crystal	space group	system	functional	remark	result
YRhZn	-	slab cut parallel to the (10-10) plane, about 12 Å thick (on the ordered crystal's own axes), with Ir for the outermost Rh	optB88-vdW	-	work function 3.38 eV
monoclinic YLuGe2O7	#5	neutral H_i defect, 33-atom cell, from the pure elements	hybrid DFT (HSE06)	doubtful: it includes the strain energy of another functional's geometry	formation energy 2.78 eV
Ga6P4AsSb	P3m1	neutral As-on-P antisite (site 3 of 4), 36-atom cell, from the pure elements	hybrid DFT (HSE06)	doubtful: it includes the strain energy of another functional's geometry	formation energy 0.08 eV
tetragonal MoCoGa	#107	neutral Mo_Ga defect, 27-atom cell	DFT (PBEsol)	doubtful	net spin moment of the cell 4.063 μB
tetragonal Nb5Mo4Ru	#123	-	SevenNet-l3i5 (machine-learned potential)	-	elastic constant C44 42.67 GPa; Poisson's ratio (Hill average) 0.416; longitudinal speed of sound in a polycrystal 5.495 km/s; transverse speed of sound in a polycrystal 2.083 km/s; elastic Debye temperature 274.3 K
monoclinic InGaAsSb	#8	neutral In_Ga defect (site 1 of 3), 36-atom cell	PBE0	doubtful	theoretical widest gap near the Fermi level 0.519 eV; theoretical gap between filled and empty levels 0.519 eV
MgCd4Te5	R3m	(11-20) surface, 9.2 Å film	SG4	-	ionization energy 5.28 eV
tetragonal Ta3B2	#127	Ca_Ta defect (12-fold site), 1 in 18	DFT (PBEsol)	-	substitution energy 4.29 eV
rhombohedral Mg2SeTe	#166	-	MACE-MPA-0 (machine-learned potential)	-	bulk modulus 52 GPa
cubic VIr3	#221	W_Ir defect, 1 in 24	DFT (PBEsol)	-	density of states within about 0.4 eV of the Fermi level 0.685 states/eV per atom
Cu2Al5	-	slab cut parallel to the (101) plane, about 8 Å thick, with Pt for the outermost Cu	AM05	-	density of states within about 0.2 eV of the Fermi level 0.363 states/eV per atom
monoclinic InGa5Se2S4	#8	-	HSE06+D3	-	theoretical band gap 2.15 eV
hexagonal HfV2B6 (10-10)	#191	18.2 Å film	DFT (r2SCAN)	-	mean distance to the nearest neighbour 1.927 Å; distance between the film's outermost nuclei 16.79 Å; shortest distance between two atoms 1.695 Å
orthorhombic NaO3 (010)	#44	13.5 Å film	DFT (PBEsol)	-	surface energy 0.50 J/m2
monoclinic Ga6NP2As3	#5	neutral As_P defect (site 2 of 2), 36-atom cell, from the pure elements	GAM	doubtful: it includes the strain energy of another functional's geometry	formation energy 0.56 eV
tetragonal DyCuSb2	#129	-	MS-B86bl	-	net magnetic moment 1.17 μB/atom
Ru4Co	R-3m	-	PBEsol+DMFT	-	theoretical band gap 0.00 eV
triclinic FeN4 (110)	#2	5.3 Å film	hybrid DFT (HSE06)	doubtful	electron affinity 5.18 eV
rhombohedral LaAuCu2	#160	-	MACE-MPA-0 (machine-learned potential)	without LO-TO splitting	highest zone-center phonon frequency 176 cm-1
tetragonal Ti6MoNi	#139	-	BEEF-vdW	-	theoretical band gap 0.00 eV
orthorhombic In5N2As3	#44	-	r²SCAN+SOC	-	density of states within about 0.4 eV of the Fermi level 0.039 states/eV per atom
TiPdSi	Pnma	(010) surface, 5.6 Å film	r²SCAN+D3(BJ)	-	surface energy 2.77 J/m2
monoclinic H2ZnSO5	#15	neutral v_Zn defect, 36-atom cell	DFT (r2SCAN)	-	mean outward shift of the defect site's first shell of neighbours 0.134 Å; largest shift of a host atom 0.414 Å
orthorhombic ZnSnN2	Pna21	(010) surface, 10.1 Å film	HSE12s	-	ionization energy 6.16 eV
hexagonal Co3Pd (0001)	#194	8.2 Å film	DFT (PBEsol)	-	theoretical band gap 0.00 eV
monoclinic Cd4Hg2Se5Te	#8	neutral v_Se defect (site 3 of 5), 36-atom cell, from the pure elements	DFT (r2SCAN)	-	formation energy 2.07 eV
trigonal Ta7NbN4	#156	neutral v_Ta defect (site 6 of 7), 48-atom cell, from the pure elements	BEEF-vdW	doubtful: it includes the strain energy of another functional's geometry	formation energy 2.20 eV
orthorhombic TiCoAl4	#38	-	DFT (r2SCAN)	-	lattice constant a 3.824 Å; lattice constant b 3.925 Å; lattice constant c 11.40 Å
hexagonal La3Sc2Ge3	#193	Lu_Sc defect, 1 in 8	DFT (r2SCAN)	-	density of states within about 0.4 eV of the Fermi level 0.966 states/eV per atom
monoclinic Cd2Hg2ZnS5 (010)	#8	8.1 Å film	DFT (r2SCAN)	-	surface energy 0.35 J/m2
orthorhombic W3MoS2Te6	#25	neutral v_S defect, 24-atom cell, from the pure elements	rVV10	-	formation energy 3.55 eV
tetragonal Pd5Zn4Al	#123	-	HSE12s	-	theoretical band gap 0.00 eV